a free-standing (001) film of 6 cation layers cut from tetragonal (P42/nmc) HfO2, indexed on a 3.6 × 3.6 × 5.2 Å cell, with 1 HF taken up on each face per 25 Å² cell by r²SCAN on r²SCAN+rVV10 geometries (remark: not checked against measurements; the film left that phase as it relaxed, and what it became depends on the search) -> slab energy in excess of the bulk crystal and free HF at 0 K, divided by the total area of both surfaces -0.271 J m-2, total energy referenced to the bulk monoclinic (P21/c) crystal and isolated HF molecules at T = 0 K 75.8 meV per cation, average adsorption energy E_ads per HF molecule, referenced to the clean slab (negative if favourable) -2.788 eV
a-InGaZnO (In:Ga:Zn = 1:1:4), Zn atom (bonded to 5 O at 1.97 to 2.36 Å), pristine, quenched model 4 by DFT-r2SCAN (remark: such values missed their lab check; a learned potential made the glass) -> ⁶⁷Zn quadrupole coupling constant (C_Q) 26.7 MHz, asymmetry ηQ of the quadrupole coupling tensor 0.63